Calculated properties

1. TiGa3O6 (R3): DFT (r2SCAN) (remark: doubtful) near-Fermi-level density of states (DOS, window half-width ≈ 0.4 eV) 0.267 states/eV per atom, spin polarization around the Fermi energy 97.01 %